DFT results

formula, symmetry, system, theory, result
LuScPd, C2/m, H_i defect, r²SCAN, H–host binding energy for a single guest atom 0.87 eV; excess volume of the cell with one added H atom over the pristine cell 0.4 Å3; difference in total cell magnetic moment (with minus without one interstitial H atom) 0.00 Bohr magnetons
MgTa2O6, R3, temperature: 300, Boltzmann equation in r2SCAN, "mean κ_lat at T = 300 K obtained by solving the phonon Boltzmann equation with r2SCAN force constants 9.82 W m⁻¹ K⁻¹; lowest principal lattice thermal conductivity at 300 K from the phonon Boltzmann equation with r2SCAN force constants 9.35 W m⁻¹ K⁻¹; ratio of κL in the most conductive direction to that in the least conductive at 300 K (Boltzmann transport, r²SCAN) 1.15; average phonon linewidth-to-frequency ratio at 300 K from the Boltzmann transport equation with r2SCAN 1.65 %; wave-like tunneling fraction of the lattice thermal conductivity at 300 K from the Boltzmann transport equation with r2SCAN 3.11 %"
Ni7FeO8, Fm-3m, -, r2SCAN+U, heat of formation -1.25 eV/atom
Ti9S10, Cm, -, r²SCAN, computed Eg 0.00 eV
TaSi2N4, P63/mmc, -, r²SCAN, modulus of elasticity in shear 81 GPa; tensile modulus 195 GPa
MgIn4ON4, Pmc21, -, r2SCAN+rVV10, bulk modulus B 136 GPa
(10-14) NiPd surface, R-3m, slab: large, r²SCAN, F adsorption energy (r2SCAN) -0.60 eV
K2SrBr4, Pbam, (010) surface, r²SCAN, E_surf 0.21 J/m2